1. Co3Si (P6_3/mmc), +1% (10-10) biaxial strain: DFT-PBEsol mean density of states in a window of roughly ±0.2 eV centred on EF 1.140 states/eV per atom, total energy per atom referenced to zero strain 3.314 meV per atom, ⟨σ∥⟩ (tension positive) 5.122 GPa
2. Cu2InBTe4 (I-4): DFT-PBEsol (remark: doubtful) average electronic part of the relative permittivity 13.29, directionally averaged long-wavelength refractive index 3.646
3. Mn5Fe (P-62m): PET-OMat-S (machine-learned potential) (remark: without LO-TO splitting) maximum zone-center phonon frequency (no LO-TO splitting) 288 1/cm
4. Ca2MgAsSb (Cmc2_1), 2 GPa: DFT-PBEsol volume 25.9 Å³/atom
5. LuCo2BGe (I4mm): MACE-MPA-0 (machine-learned potential) (remark: without LO-TO splitting) maximum zone-center phonon frequency (no LO-TO splitting) 424 1/cm
6. CuZnHgBSe4 (I-4): DFT-HSE06 ΔEf -0.40 eV per atom
7. HgZn7S6Te2 (P3m1): Stillinger-Weber (force field) lowest q = 0 optical phonon frequency ν_opt (minus sign if imaginary) 26.79 1/cm
8. RhPdZnGa (F-43m): WC calculated energy band gap 0.00 eV
9. Ba2SSe (R-3m): MS0 volume 35.0 Å³/atom
10. Ba4Se3Te (I4/mmm): mBEEF (remark: doubtful) electron effective mass m* 0.44 m_0
11. ZnMn3Te4 (R3m): DFT-r2SCAN (remark: not the ground state) volume 31.4 Å³/atom
12. Mg3Zn3GeO8 (C2/m): DFT-r2SCAN mean interatomic distance between magnesium and its 6 nearest neighbouring atoms 2.112 Å, mean interatomic distance between zinc and its 6 nearest neighbouring atoms 2.123 Å
13. CdI2-type silicon disulfide, +3.6% shear deformation between [11-20] and [0001]: optB88-vdW total energy per atom referenced to zero strain 0.815 meV per atom, τ_shear 0.384 GPa
14. L12 CrNi3 (Pm-3m), under uniaxial strain of -2% in the [001] direction: DFT-r2SCAN ρ 8.663 g/cm3, average nearest-neighbor distance 2.480 Å, shortest Cr–neighbor distance in the first coordination shell 2.480 Å, first-shell Cr bond distance (max.) 2.514 Å, mean ε_trans 0.797 %
15. KLi2Bi (Pmmn): DFT-PBEsol reciprocal of the direction-averaged inverse hole effective mass 0.155 m_0, polycrystalline shear modulus in the Voigt-Reuss-Hill approximation 10.71 GPa, modulus of elasticity (Hill average) 26.28 GPa, isotropic Poisson ratio (VRH) 0.227, aggregate compressional wave velocity VP 2.807 km s⁻¹
16. Zn2STe (R3m): PBEsol+U calculated energy band gap 0.55 eV; vs lab value: ZnS0.5Te0.5 (alloy): band gap 2.36 eV
17. Nb2Mn (I4/mcm): MACE-MPA-0 (machine-learned potential) lowest q = 0 optical phonon frequency ν_opt (minus sign if imaginary) 85.83 1/cm
18. Ba4Zn2As3P (Cm): DFT-HSE06 ΔEf -1.10 eV per atom
19. PbSnTe2 (R3m), under uniaxial strain of +2.4% in the [1-100] direction: HISS volume 35.3 Å³/atom
20. EuB2 (I4/mmm): PBEsol+U (remark: not the ground state) calculated energy band gap 0.00 eV
21. BaMg2O3 (Immm): DFT-PBEsol lowest q = 0 optical phonon frequency ν_opt (minus sign if imaginary) 104.9 1/cm, isotropic average of the lattice thermal conductivity tensor at room temperature 9.125 W m⁻¹ K⁻¹, isotropic average of the lattice thermal conductivity tensor at room temperature in the absence of isotopic disorder 9.299 W m⁻¹ K⁻¹
22. Rb2PbI4 (C2/m): MN12-SX calculated minimum direct band gap 3.421 eV
23. SrZrF6 (strontium hexafluorozirconate) (Fm-3m): DFT-PBEsol ρ 2.827 g/cm3, average nearest-neighbor distance 2.060 Å, a-axis length 8.828 Å, mean Zr-site bond distance (CN = 6) 2.011 Å
24. ZrNb (Imma): DFT-PBEsol mean density of states in a window of roughly ±0.4 eV centred on EF 1.582 states/eV per atom
25. Ti2NbPd (Fm-3m): DFT-r2SCAN (remark: doubtful: two programs disagree under PBEsol) λep 0.857
26. PbCd3S4 (Cm), (100) biaxial strain, ε∥ = +3%, ε⊥ = 0: r2SCANh calculated energy band gap 1.81 eV
27. Rb2SCl6 (Fm-3m): PET-OMat-S (machine-learned potential) volume 29.5 Å³/atom
28. Sr3TiAl2O9 (P-3m1), (0001) biaxial strain, ε∥ = +1%, ε⊥ = 0: DFT-HSE06 mean density of states in a window of roughly ±0.4 eV centred on EF 0.406 states/eV per atom, total energy per atom referenced to zero strain 2.882 meV per atom, ⟨σ∥⟩ (tension positive) 3.978 GPa
29. Cu3Ir (I4/mmm): PET-MAD-S 1.6 (machine-learned potential) (remark: without LO-TO splitting) maximum zone-center phonon frequency (no LO-TO splitting) 241 1/cm
30. PdAlSn (F-43m): DFT-HSE06 volume 19.4 Å³/atom
31. LaHSe2 (P2_1/m): DFT-r2SCAN ΔEf -1.47 eV per atom
32. In5Al3Sb8 (R3m): DFT-r2SCAN volume 33.0 Å³/atom